DFT results

rev-vdW-DF2 run on bond scission in Si3H8* to give SiH3SiH2* and SiH3* on Si-terminated Mo3Si(110) with a pre-existing O adlayer of 17.0 atoms per nm², simulation cell of 1.35 nm² in the surface plane (remark: this method missed its lab check on clean surfaces' barriers; the layer has a lower arrangement that the search missed; the surface itself rearranges; the program warned about an electronic state; counts from the reactant's rearranged layer; the top may be too high, as its layer is in a higher form than the reactant's; the search may have missed a lower arrangement of the layer; may include a further rebuilding of the surface; no saddle, and the path may rise further) finished: E_a,app along the proposed path (gas-phase reactant as reference) = 2.34 eV
DFT-r2SCAN run on amorphous InGaZnO_x (In/Ga/Zn molar ratio 1/4/1), O atom (bonded to 1 In, 1 Ga and 1 Zn; 3.52 Å from the defect) at interstitial H (charge +1; as a hydroxyl; nearest metals Ga at 2.4 Å, In at 2.7 Å, Ga at 3.0 Å, Zn at 3.1 Å and Ga at 3.4 Å) (remark: not checked against measurements; a learned potential made the glass; without the cell's charged background, about 0.2 eV higher per unit of positive charge; with the core hole its sign may differ) finished: initial-state chemical shift of the O 1s binding energy from its mean in the defect-free film = -0.07 eV, initial-state O 1s core-level binding energy shift relative to the same atom in the defect-free structure = 0.47 eV